Calculated properties

Task: estimate the HISS+SOC result for rhombohedral Ga<sub>7</sub>As<sub>4</sub>Sb<sub>3</sub> (R3m).
Answer: calculated VBM–CBM gap 0.15 eV

Q: What does HSE give for tetragonal Pb<sub>4</sub>CdTe<sub>5</sub> (I4/m)?
A: The calculated VBM–CBM gap is 0.46 eV.

Task: estimate the DD-PBE0 result for B4 MgSe.
Answer: calculated VBM–CBM gap 4.05 eV
Experiment gives MgSe (zinc blende, F-43m) a band gap of 4.05 eV (300 K).

Q: What does HSE give for cubic Ba<sub>6</sub>GeO<sub>8</sub> (Fm-3m)?
A: The calculated VBM–CBM gap is 2.16 eV.

Task: estimate the r²SCAN result for rhombohedral InGa<sub>3</sub>BP<sub>5</sub> (R3m).
Answer: calculated VBM–CBM gap 0.40 eV

Q: What does evGW0@PBEsol give for monoclinic BaPbBiTaO<sub>6</sub> (Cm)?
A: The calculated VBM–CBM gap is 2.81 eV.

Task: estimate the HSE result for Zr3AgZn2 (P4/mmm) (+1.6% biaxial strain in the (001) plane).
Answer: calculated VBM–CBM gap 0.00 eV

Task: estimate the RS-DDH result for BeZn4Se3Te2 (Imm2).
Answer: calculated VBM–CBM gap 2.26 eV

Q: What does BEEF-vdW give for YCuPdIn (F-43m) (on the lattice of YPtPdIn)?
A: The calculated VBM–CBM gap is 0.00 eV.

Q: What does LDA give for rhombohedral Y<sub>2</sub>In<sub>2</sub>GaN<sub>5</sub> (R-3m) (-2.25% biaxial strain in the (10-10) plane)?
A: The calculated VBM–CBM gap is 1.41 eV.

Task: estimate the HSE result for Mg5PdZn (P4/mmm).
Answer: calculated VBM–CBM gap 0.00 eV

Q: What does HSE give for rhombohedral MnCo<sub>3</sub> (R-3m)?
A: The calculated VBM–CBM gap is 0.00 eV.

Task: estimate the r²SCAN result for trigonal VTiSi<sub>2</sub>C<sub>4</sub> (P3m1) (on the lattice of WTiSi2C4).
Answer: calculated VBM–CBM gap 0.00 eV

Task: estimate the HSE result for orthorhombic ordered Al<sub>0.25</sub>In<sub>0.25</sub>Ga<sub>0.5</sub>As<sub>0.75</sub>Sb<sub>0.25</sub> (Amm2).
Answer: calculated VBM–CBM gap 0.32 eV

Q: What does revM06 give for tetragonal Si<sub>3</sub>Ge<sub>2</sub>Sn (I-4m2) (-3.6% uniaxial strain along [001])?
A: The calculated VBM–CBM gap is 1.55 eV.

Q: What does HISS give for monoclinic ordered ZnSnAs<sub>1.5</sub>Sb<sub>0.5</sub> (C2) (-1.6% biaxial strain in the (001) plane)?
A: The calculated VBM–CBM gap is 0.93 eV.

Q: What does DD-r²SCANH give for orthorhombic ordered PtSe<sub>0.5</sub>S<sub>0.5</sub> (Fmmm) (-2.25% uniaxial strain along [100])?
A: The calculated VBM–CBM gap is 0.90 eV.

Q: What does LDA (VWN) give for tetragonal BaNiSn<sub>3</sub> (I4mm)?
A: The calculated VBM–CBM gap is 0.00 eV.

Task: estimate the r²SCAN0 result for monoclinic KAuO<sub>2</sub> (C2/m).
Answer: calculated VBM–CBM gap 4.01 eV

Q: What does HSE give for Cu7Si (Fm-3m)?
A: The calculated VBM–CBM gap is 0.00 eV.

Task: estimate the LDA result for orthorhombic Rb<sub>2</sub>NaAgTiS<sub>4</sub> (C222).
Answer: calculated VBM–CBM gap 1.62 eV

Task: estimate the HSE result for rhombohedral YScAl<sub>2</sub>N<sub>4</sub> (R3m).
Answer: calculated VBM–CBM gap 1.29 eV

Task: estimate the rev-vdW-DF2 result for tetragonal WO3 (P4/ncc) (+3% uniaxial strain along [110]).
Answer: calculated VBM–CBM gap 0.58 eV
When unstrained WO3 (P21/c) is measured, the band gap is 2.7 eV (indirect).

Q: What does GGA-PBEsol give for Co2Al2SiGe (Imma)?
A: The calculated VBM–CBM gap is 0.00 eV.

Task: estimate the optB88-vdW result for monoclinic LiYI<sub>4</sub> (P2/m).
Answer: calculated VBM–CBM gap 2.02 eV

Q: What does HSE give for MoPd5 (P-62m)?
A: The calculated VBM–CBM gap is 0.00 eV.

Task: estimate the HISS result for monoclinic Mg<sub>5</sub>NbO<sub>6</sub> (C2/m) (remark: doubtful: a missing or small moment may come from starting with too little spin, or none).
Answer: calculated VBM–CBM gap 0.00 eV

Task: estimate the DD-r²SCANH result for Ruddlesden-Popper Ba<sub>2</sub>SnO<sub>4</sub> (I4/mmm) (+4.5% uniaxial strain along [100], other dimensions held).
Answer: calculated VBM–CBM gap 4.96 eV

Task: estimate the HSE result for orthorhombic ScCoAgZn (Imm2).
Answer: calculated VBM–CBM gap 0.00 eV

Q: What does HSE give for rhombohedral ordered Zn<sub>0.75</sub>Cd<sub>0.25</sub> (R-3m)?
A: The calculated VBM–CBM gap is 0.00 eV.

Task: estimate the r²SCAN+rVV10+SOC result for Rb2NaTlI4 (P2/m).
Answer: calculated VBM–CBM gap 3.31 eV

Q: What does LDA give for trigonal Sc<sub>2</sub>O<sub>2</sub>S (P-3m1) (+3% biaxial strain in the (0001) plane)?
A: The calculated VBM–CBM gap is 2.01 eV.